Crystal  Symmetry  Method  Remark  Formation energy from the elements [eV per atom]
monoclinic In5NAsP2Sb  Pm, No. 6  PBEsol  -  0.02
monoclinic ZnSc6Se5  C2/m, No. 12  HSE06  doubtful: it includes the strain energy of another functional's geometry  -1.54
W4CoCuAl10  P4/mmm  PBEsol  -  -0.11
trigonal Hf3GeCN  P-3m1, No. 164  r2SCAN  -  -1.21
BaPt2Al2  P4/nmm  PBEsol  -  -0.84
monoclinic InPdBa  C2/m, No. 12  PBEsol  -  -0.60
monoclinic Pd3Ni5B4  Cm, No. 8  r2SCAN  -  -0.17
monoclinic Zn3SeTe2  Cc, No. 9  PET-OMat-S (machine-learned potential)  -  -0.54
monoclinic GaAl2Li4BSe8  C2, No. 5  PBEsol  doubtful: it relaxed to a cell whose proportions differ from the given one's by over 8%  -0.87
Zn5In2Te8  I-4m2  PBEsol  -  -0.35
Nb3Al2  P4/mbm  PBEsol  -  -0.26
monoclinic Ga2TeS  P2/m, No. 10  SCAN  doubtful: it includes the strain energy of another functional's geometry  -0.53
Ti6CuTe2  P-62m  HSE06  doubtful: it includes the strain energy of another functional's geometry  -0.40
triclinic AuAg3In4As8  P-1, No. 2  PET-MAD-S 1.6 (machine-learned potential)  doubtful: it relaxed to a cell whose proportions differ from the given one's by over 8%  -0.03
tetragonal In4Ba6O10TeSe  I4/mmm, No. 139  MACE-MPA-0 (machine-learned potential)  -  -2.12
HfMoN2  Pnma  rev-vdW-DF2  doubtful: it includes the strain energy of another functional's geometry  -1.40
IrInO4  P21/c  revTPSS  doubtful: it includes the strain energy of another functional's geometry  -0.97
Pd6AgZn2  Fmmm  r2SCAN-L  doubtful: it includes the strain energy of another functional's geometry  -0.28
trigonal Ni5Pd  P-3m1, No. 164  r2SCAN  doubtful: it includes the strain energy of another functional's geometry  0.07
monoclinic Mn2Sr2BaSi4O14  C2, No. 5  r2SCAN  -  -3.03
trigonal Ga2Pd2LaBa  P-3m1, No. 164  HSE06  doubtful: it includes the strain energy of another functional's geometry  -0.79
orthorhombic TiWO4  P21212, No. 18  PBEsol  -  -2.47
monoclinic CuCa2Ge2  C2/m, No. 12  r2SCAN  -  -0.61
orthorhombic InMg2Ba6  Fmmm, No. 69  PET-OMat-S (machine-learned potential)  -  -0.13